Simulation summary

With r2SCAN+D3(BJ), we obtain for SiSSe in Ima2 (+1% biaxial strain in the (010) plane) (remark: without LO-TO splitting) a highest zone-center phonon frequency of 583 cm-1.

With rVV10, we obtain for orthorhombic C4N6 in Cmce (remark: without LO-TO splitting) a highest zone-center phonon frequency of 2260 cm-1.

With r2SCAN, we obtain for PbSe2 in I4/mcm (at 1.5 GPa) (remark: doubtful: the k-mesh, or the interpolation on it, may be too coarse; without LO-TO splitting) a highest zone-center phonon frequency of 270 cm-1.

Calculations on La2AgAu in R-3m with PBEsol (remark: without LO-TO splitting) yield a highest zone-center phonon frequency of 117 cm-1.

With GFN1-xTB (tight binding), we obtain for monoclinic In4AlGaN6 in Pm ([100] axis strained uniaxially by +2%) (remark: without LO-TO splitting) a highest zone-center phonon frequency of 480 cm-1.

With HSE06, we obtain for trigonal KAsS2 in P-3m1 (remark: without LO-TO splitting) a highest zone-center phonon frequency of 289 cm-1.

Calculations on Al3As2Sb in Imm2 with PET-OMat-S (machine-learned potential) (remark: without LO-TO splitting) yield a highest zone-center phonon frequency of 343 cm-1.

Calculations on tetragonal Cs4TlI4Cl in I4 with PET-OMAD-S (machine-learned potential) (remark: without LO-TO splitting) yield a highest zone-center phonon frequency of 111 cm-1.

With EAM (force field), we obtain for rhombohedral Ta2Co3Cu in R-3m (+6.75% shear, axes [0001] and [1-100]) (remark: without LO-TO splitting) a highest zone-center phonon frequency of 419 cm-1.

Calculations on cubic Cu7Si in Fm-3m ([110] axis strained uniaxially by -1%) with PET-OMAD-S (machine-learned potential) (remark: without LO-TO splitting) yield a highest zone-center phonon frequency of 284 cm-1.

With PBEsol, we obtain for triclinic Cs2Sb2STe2Se in P1 (remark: without LO-TO splitting) a highest zone-center phonon frequency of 331 cm-1.

Calculations on rhombohedral thallium bismuth selenide in R3m with r2SCAN (remark: without LO-TO splitting) yield a highest zone-center phonon frequency of 152 cm-1.

Calculations on Sr3Al2As4 in C2/c (at 1 GPa) with r2SCAN (remark: without LO-TO splitting) yield a highest zone-center phonon frequency of 353 cm-1.

Calculations on hexagonal AuBeAs in P63mc with BEEF-vdW (remark: without LO-TO splitting) yield a highest zone-center phonon frequency of 473 cm-1.

With PET-OMAD-S (machine-learned potential), we obtain for cubic MgHfAg2 in Fm-3m (remark: without LO-TO splitting) a highest zone-center phonon frequency of 236 cm-1.

Calculations on Mg3Zn3GeSe8 in C2/m with PBEsol (remark: without LO-TO splitting) yield a highest zone-center phonon frequency of 296 cm-1.